3-atom Ru nanocluster on the Ge(100)-(2×1) surface whose dimer atoms are each terminated by one H, lowest-energy motif found, surface reactions not excluded by r²SCAN+rVV10 (remark: it reacts with the surface, and a lower structure may well be missing) => net Bader charge of the cluster -0.85 e, cluster adhesion energy referenced to the unrelaxed gas-phase cluster in its supported shape (positive means bound) 12.17 eV
a 3-atom Ru cluster on bare InP(110), lowest form found, including any reaction with the surface by r²SCAN+rVV10 (remark: an atom lies within the surface; it reacts with the surface, and a lower structure may well be missing) => net Bader charge of the cluster -0.38 e